First-principles data

compound	space group	method	computed energy band gap [eV]
LaScGe<sub>2</sub>	Amm2, no. 38	HSE06	0.0